RPBE run on cubic Co2Nb [Fd-3m, No. 227] finished: electronic DOS in a window of about ±0.2 eV centered on the Fermi energy = 1.551 states/eV per atom
DFT (LDA) run on TiCrC2 [R-3m] finished: electronic DOS in a window of about ±0.2 eV centered on the Fermi energy = 0.482 states/eV per atom, mean Fermi velocity ⟨vF⟩ = 2.871 10⁵ m/s